crystal & symmetry & theory & remark & result \\
\hline
Mg$_{2}$PdCuGa$_{4}$ & #38 & r²SCAN & - & volume 16.4 Å³/atom \\
LaNiRhAsP & #129 & r²SCAN & metallic, and in good metals electrons carry most of the heat & bulk over shear modulus 2.13; longitudinal sound speed 5.22 km/s; transverse sound speed 2.80 km/s; mean sound speed 3.13 km/s; Debye temperature 364 K; minimum lattice thermal conductivity 0.92 W/(m K) \\
AgTeF5 & Pnma & r2SCAN+rVV10 shifted to the HSE06 gap & - & onset of direct absorption at 1 per μm 5.72 eV; calculated onset above band gap 0.37 eV; onset of direct absorption at 10 per μm 6.68 eV; direct absorption at 589 nm 0.00 per μm; efficiency of an ideal solar cell 0.5 μm thick by direct absorption 0.0 % \\
MnAu$_{14}$In & #38 & r²SCAN & - & states at Fermi level with spin-orbit coupling 0.30 per eV per atom \\
Mg$_{8}$In$_{3}$Sn$_{2}$ & #65 & r²SCAN & - & states at the Fermi level per eV per atom of its element (In 5s) 0.11; states at the Fermi level per eV per atom of its element (In 5p) 0.55; states at the Fermi level per eV per atom of its element (Sn 5s) 0.020; states at the Fermi level per eV per atom of its element (Sn 5p) 0.27 \\
C7H6N2O3S2 & C2/c & r2SCAN+rVV10 & - & energy above hull 180 meV/atom; cohesive energy 4.95 eV/atom; density 1.88 g/cm³ \\
BaCrUO$_{6}$ & #5 & r2SCAN+U shifted to the HSE06 gap & - & refractive index at 589 nm (at 24° from c) 1.96; refractive index at 589 nm (at 25° from a) 2.23; refractive index at 589 nm (along b) 2.27 \\
CaAg2AlS4 & I-42m & r²SCAN & - & mean Bader charge (Ag) 0.48 e; mean Bader charge (Ca) 1.57 e; mean Bader charge (Al) 2.34 e; mean Bader charge (S) -1.22 e \\